Calculated properties

Within r2SCAN, the V_Mo–B complex in molybdenum silicide (MoSi2) [I4/mmm] (B next to 4 Si and 3 Mo, including the vacancy's formation, B taken from B2H6 with release of H2, removed Mo referred to the pure element) (remark: not checked against measurements; vacancy energies converge slowly with the cell's size in this crystal) is found to have an energy of solution ΔE_sol (ZPE not included) of 5.55 eV and a dissolution energy including zero-point vibrational energy of 5.22 eV.
Within r2SCAN, an O atom (bonded to 3 Ga at 1.84 to 1.98 Å) in amorphous In-Ga mixed oxide with a molar In-to-Ga ratio of 1:2 (defect-free, quenched sample 7) (remark: such values missed their lab check; a learned potential made the glass) is found to have a ¹⁷O NMR quadrupolar coupling parameter C_Q of 5.25 MHz and an EFG tensor asymmetry of 0.64.
Within rev-vdW-DF2, CH3CHCHC on the Co/Si-terminated (110) surface of CoSi2 is found to have a nearest surface Si distance from adsorbate C of 1.86 angstrom, a nearest surface Co distance from adsorbate C of 2.03 angstrom, a largest C-C bond length inside the adsorbate of 1.50 angstrom and an adsorbate C–H bond length of 1.10 angstrom.
the (211) twin boundary in θ-CuAl2 with Ag at the Cu site (1.36 solute atoms per nm²) was studied in RPBE (remark: not checked against measurements; may include another fault beside the boundary), where its E_seg at the most stable site vs. the same site type in bulk CuAl2 (negative if bound) equals -0.14 eV.
Within HSE06, the La_Zr–Sr_Hf pair in hafnium zirconium oxide (HfZrO4) [Pc] (polar orthorhombic phase, Hf and Zr in alternate (001) planes, charge 0, spin 1/2, about C1 symmetry) (remark: the defect's images may have set the spin's place) is found to have a total spin population on the Hf atoms of -0.01 electrons, a total spin population on the La atoms of 0.01 electrons, a total spin population on the O atoms of 1.03 electrons, a total spin population on the Sr atoms of 0.00 electrons and a total spin population on the Zr atoms of -0.03 electrons.
an adatom of Ni on free-standing monolayer GaTe was studied in rev-vdW-DF2 (remark: the same atoms are lower as another defect; not checked against measurements), where its E_form (neutral, fcc Ni reference) equals 1.61 eV.
a Re adatom on Au(111) was studied in transition-state theory on RPBE with r²SCAN+rVV10's prefactor (remark: the same calculation in r2SCAN+rVV10 missed its lab check on barriers; only a scale, as the barrier is under 3 kT), where its jump rate per path along the easiest diffusion direction at 250 °C equals 2e+11 s⁻¹ and its jump rate per path along the easiest diffusion direction at 400 °C equals 3.3e+11 s⁻¹.
the gas-phase dissociative electron attachment e⁻ + Co(MeCp)(chd) → Co(MeCp)⁻ + chd (chd: 1,3-cyclohexadiene) was studied in PBE0-D3(BJ)//ωB97X-D3(BJ) (remark: not checked against measurements), where its thermochemical threshold at 0 K equals 1.72 eV.
Within HSE06, the C_N–V_N pair in c-BN (charge -1, spin 1/2, about Cs symmetry, nucleus: B with 3 N at 1.53 to 1.60 Å, with the most spin) (remark: in a test radical the isotropic part was over 25% off the all-electron value) is found to have a principal ¹¹B hyperfine coupling constant of smallest magnitude of 171 MHz, a middle ¹¹B hyperfine tensor eigenvalue (ordered by magnitude) of 173 MHz, a ¹¹B principal hyperfine component A_zz (largest in magnitude) of 234 MHz and a core contribution to A_iso(¹¹B) of -24.2 MHz.
the surface step Ir(CH2CHCH2)(CO)3* + O* → Ir(CH2CHCH2)(CO)2* + CO2* on the (211) face of iridium was studied in harmonic transition-state theory on optB88-vdW//rev-vdW-DF2 (remark: the same calculation in rev-vdW-DF2 missed its lab check on barriers), where its base-10 logarithm of the per-site forward rate constant in s⁻¹ at 200 °C and unit coverages equals 3.4, its base-10 logarithm of the per-site forward rate constant in s⁻¹ at 300 °C and unit coverages equals 4.9, its base-10 logarithm of the per-site forward rate constant in s⁻¹ at 400 °C and unit coverages equals 6.0 and its log10 of the backward rate constant in site⁻¹ s⁻¹ at 300 °C and unit coverages equals -5.9.
Within PBEsol ΔSCF on r²SCAN+rVV10 geometries, a C atom (in C2H6N; bonded to 3 H and N; C-N 1.48 Å; one of 2 alike) of the adsorbed product of the step Hf(NMe2)3* → Hf(NMe2)2* + NMe2* (earlier: Hf(NMe2)4 dissociates at its bond to NMe2) on bare non-crystalline InGaZnO4 (coverage 0.86 per nm²) (remark: its lab check passed, but had no case like this; one small patch, and a learned potential made the glass; the product may have lower forms) is found to have a C 1s core-level binding energy (CLBE, from the surface's pre-adsorption vacuum level, aligned to one measured peak) of 291.44 eV.
A free-standing [110] nanowire (d = 0.96 nm) of ruthenium silicide (RuSi) [Pm-3m] (24 atoms per repeat, as Ru12Si12, 300 K, current along the wire) was studied in PBEsol + non-self-consistent spin-orbit coupling on rescaled r²SCAN geometries (remark: not checked against measurements), where its conductance in the ballistic limit equals 6.97 G₀, its specific ballistic conductance G_b/A equals 0.751 ×10¹⁵ S/m², its per-area ballistic conductance ratio (G/A)/(G/A)_bulk equals 1.74 and its conductivity relative to bulk at the same constant relaxation time equals 0.921.
Within PBE0-D3(BJ) on r²SCAN+rVV10 geometries, the reaction Si-O + CH3OH → Si-OCH3 + H-O of one molecule with one Si-O bond in hydrogen-free silicon oxycarbide glass with 9 atomic percent carbon (simulated as Si42C10O64) (lowest found in a search over such bonds) (remark: the same calculation in r2SCAN+rVV10 missed its lab check on reaction energies; the glass is a bond-switching model) is found to have an energy change on reaction, starting from the free gas and the gas-free glass (negative when favoured) of -1.84 eV.
Pb_Al in gallium aluminum arsenide (Ga7AlAs8) [F-43m] (an ordered alloy) was studied in HSE06, where its nearest-neighbour Pb–As distance, charge state +1 equals 2.64 angstrom, its magnitude of the Pb displacement from its lattice site for defect charge +1 equals 0.05 angstrom, its nearest-neighbour Pb–As distance, charge state 0 equals 2.70 angstrom and its magnitude of the Pb displacement from its lattice site for defect charge 0 equals 0.01 angstrom.
An ordered monolayer of the thiol C2H6S (R-SH → RS* + ½ H2, R = ethyl) on unfunctionalized RuAl(110) (3.19 molecules per nm², 2 per cell) was studied in rev-vdW-DF2 (remark: not checked against measurements; r2SCAN+rVV10's magnetism here may be an artefact), where its per-molecule reaction energy ΔE_r (from the uncoated surface and gaseous reactant, ΔE_r < 0 favorable) equals -2.18 eV, its ΔE_rxn per unit area (vs uncoated surface + gas, negative if exothermic) equals -7.0 eV/nm² and its work function Φ of the uncoated substrate equals 4.94 eV.
Within HSE06, Al on Si's site next to Y on Zr's site in ZrSiO4 [I41/amd] (charge -1, spin 1/2, about Cs symmetry, nucleus: Al with 4 O at 1.70 to 1.80 Å, part of the defect, 1.8 Å from the atom with the most spin) is found to have a N↑ − N↓ in the atom's Voronoi cell of -0.004 electrons, a spin-up minus spin-down s occupation in the atom's PAW sphere of -0.003 electrons, a p contribution to the site's PAW-sphere spin magnetisation of -0.006 electrons and a d-orbital spin population in the atom's PAW sphere of 0.001 electrons.
Within PBEsol, the band of the symmetric Si-Cl stretch of Cl bonded to Ru and Si (mixed with the Ru-Si stretch of Si bonded to three Cl and Ru; one mode per cell) at the reacting site after the step SiCl4 → SiCl3* + Cl* on clean (0001) surface of ruthenium (1.0 nm² cell) (remark: not checked against measurements; the product may have lower forms) is found to have a per-cell infrared absorption intensity for light polarized normal to the surface of 0.5 km/mol.
Within r2SCAN, Bi_La in hexagonal La2O3 [P-3m1] (net spin 0 μB at charge +2 and 1 μB at charge +1) (remark: one charge is never the lowest (negative U); this method missed its lab check) is found to have a (+2/+1) CTL above the VBM of 0.98 eV and a (+2/+1) CTL below the CBM of 3.25 eV.
the reaction Mo(CO)3* → Mo(CO)2* + CO* on Si-terminated Mo5Si3(110) was studied in harmonic transition-state theory on optB88-vdW//rev-vdW-DF2 (remark: the same calculation in rev-vdW-DF2 missed its lab check on barriers; the saddle has no imaginary mode on a rigid slab; the barrier may be too low, as DFT didn't follow the whole path), where its log10 of the forward rate constant in s⁻¹ at 200 °C equals -3.7, its log10 of the forward rate constant in s⁻¹ at 300 °C equals -0.7, its log10 of the forward rate constant in s⁻¹ at 400 °C equals 1.4 and its log10 of the backward rate constant in site⁻¹ s⁻¹ at 300 °C and unit coverages equals -1.5.
Within G0W0@ωB97X-D3(BJ)//ωB97X-D3(BJ), gaseous BBr3(PMe3) (name: tribromo(trimethylphosphine)boron) is found to have an ionisation energy of occupied level 1, counted from the highest, degenerate levels grouped of 9.4 eV, an ionisation energy of occupied level 2, counted from the highest, degenerate levels grouped of 9.8 eV, an ionisation energy of occupied level 3, counted from the highest, degenerate levels grouped of 10.4 eV, an ionisation energy of occupied level 4, counted from the highest, degenerate levels grouped of 12.5 eV, an ionisation energy of occupied level 5, counted from the highest, degenerate levels grouped of 13.4 eV and an ionisation energy of occupied level 6, counted from the highest, degenerate levels grouped of 14.8 eV.
Within TASK on r²SCAN geometries, bulk AlSb (F-43m) in which 1.56% of the aluminum sites are occupied by tin (impurity density 2.7×10²⁰ cm⁻³) (periodic array of neutral dopants, at the undoped r2SCAN+rVV10 lattice, no spin-orbit coupling) (remark: not checked against measurements) is found to have a calculated change in E_g with doping (host-like valence edge to host-like conduction edge) of 0.011 eV.
An F atom (in ClF; bonded to Cl) of reacted ClF3 (split into ClF (on O) and 2 × F (on Zr)) on ZrO2(-111) (monoclinic, hydroxylated, bridging OH at 4.5 nm⁻²) (coverage 0.75 per nm²) was studied in PBEsol ΔSCF on r²SCAN+rVV10 geometries (remark: not checked against measurements; other products may be lower), where its ΔBE F 1s vs. gaseous ClF3 reference averaged over 3 F atoms bonded to Cl equals -4.97 eV.
outward diffusion of N at the Si-terminated MnP-type RhSi(011) surface (axes b < a < c, the most weakly bound atom of an adsorbed layer of 5.1 N atoms/nm² (4 per cell), with the others left on the surface, from its most stable site up to 2.15 Å deep to that on the surface) was studied in rev-vdW-DF2 (remark: not checked against measurements; the saddle leads to a state with another adatom moved), where its ZPE-uncorrected overall barrier equals 1.15 eV, its zero-point energy correction to the barrier equals -0.05 eV and its attempt frequency ν_0 (T = 300 °C) equals 1e+13 s⁻¹.
The band of the antisymmetric deformation of CH3 bonded to Si (6 modes per cell) at the reacting site before the step O-SiMe3* + ZnEt2 → O-ZnEt* + SiMe3Et (earlier: SiMe3(NMe2) binds at O-H and loses NMe2 as HNMe2) on low-cristobalite SiO2(101) (single-silanol coverage: 4.9 nm⁻²) (1.6 nm² cell) was studied in r²SCAN+rVV10 (remark: not checked against measurements), where its per-cell infrared absorption intensity for light polarized normal to the surface equals 9.0 km/mol.